Simulation summary

With LDA, we obtain for the (0001) surface of hcp In in P63/mmc (10.5 Å film) a computed VBM–CBM gap of 0.0 eV. When bulk In (I4/mmm) is measured, the band gap is 0 eV (a metal, no gap). Calculations on the (11-20) surface of SnSi2Ge3 in P3m1 (8.1 Å film, hydrogen-capped) with PBEsol yield a computed VBM–CBM gap of 1.1 eV. With HSE06, we obtain for the Cu3Au-type Pd₃Sn (111) surface (13.8 Å film) a computed VBM–CBM gap of 0.0 eV. Calculations on the (11-20) surface of ilmenite NaBiO3 in R-3 (8.4 Å film) with HSE06 yield a computed VBM–CBM gap of 2.4 eV. Measurements on bulk NaBiO3 (R-3) find a band gap of 2.6 eV. Calculations on PbSnSe₂ in R3̄m, no. 166 with HSEsol (remark: doubtful: the step to a band edge, which was taken from another method's bands, may not hold here) yield a computed VBM–CBM gap of 0.0 eV. Calculations on the (110) surface of SC16 GaAs in Pa-3 (12.2 Å film) with HSE06 yield a computed VBM–CBM gap of 0.8 eV. Measurements on GaAs (phase not stated) find a band gap of 1.5 eV (single crystal, (110) face, n-type, tunneling gap at clean surface region, scanning tunneling spectroscopy). With PBEsol, we obtain for the (110) surface of rock-salt SrSe in Fm-3m (19.7 Å film) a computed VBM–CBM gap of 1.7 eV. Measurements on bulk SrSe (NaCl type, Fm-3m) find a band gap of 3.81 eV (single crystal, 2 K, indirect, X conduction band to Γ valence band). Calculations on a two-dimensional (2D) nanosheet of ordered In₀.₅Ga₀.₅Te in P6₃mc, no. 186 (1 layer) with PBE+D3(BJ) yield a computed VBM–CBM gap of 1.4 eV. With AM05, we obtain for ordered Ta₀.₅Nb₀.₅W₆ in Cmmm, no. 65 a computed VBM–CBM gap of 0.0 eV. With HSE06@PBE, we obtain for the anatase-type ZrO₂ (001) surface in I4₁/amd, no. 141 (8.1 Å film) a computed VBM–CBM gap of 5.2 eV. Measurements on bulk ZrO2 (phase not stated) find a band gap of 5.8 eV. With PBE0@PBE, we obtain for InGaO₃ in R3c, no. 161 a computed VBM–CBM gap of 3.7 eV. In the lab, InGaO3 (β-Ga2O3 type, C2/m) shows a band gap of 3.3 eV (approximate). Calculations on a two-dimensional (2D) nanosheet of ordered AlSe₀.₅S₀.₅ in R3m, no. 160 (1 layer) with r2SCAN+D4 yield a computed VBM–CBM gap of 2.4 eV.